hexagonal Sn3Ge3P5N3 (No. 174); DFT (PBEsol) (remark: doubtful: the cell and its end members may not have kept one structure); ΔH_mix relative to Sn3Ge3N8 (P-6) and Sn3Ge3P8 (P-6): 250.8 meV per atom